Simulation summary

| Formula | Space group | System | Theory | κC/(κP + κC) at 600 K (phonon BTE, ML potential) [%] | MLIP-BTE ratio of four-phonon to total scattering for heat-conducting modes at T = 600 K [%] | Λ50 at 600 K (phonon BTE, MLIP) [nm] | Lattice thermal conductivity along the a axis at 600 K from the Boltzmann transport equation with a machine learning interatomic potential [W m-1 K-1] | Phononic thermal conductivity κph parallel to the crystallographic b axis at 600 K from the BTE with a machine learning potential (MLP) [W m-1 K-1] | Lattice thermal conductivity along the c axis at 600 K (BTE, MLIP) [W m-1 K-1] |
|---|---|---|---|---|---|---|---|---|---|
| rhombohedral LaAlO3 | R-3c | temperature: 600 | Boltzmann equation in PET-MAD, on a structure that the potential relaxed and DFT didn't | 16.00 | 13.0 | 2.1 | 6.18 | 6.18 | 6.90 |
| SiO2 | No. 15 | temperature: 600 | Boltzmann equation in PET-MAD, on a structure that the potential relaxed and DFT didn't | 26.00 | 27.0 | 2.9 | 3.49 | 2.23 | 3.83 |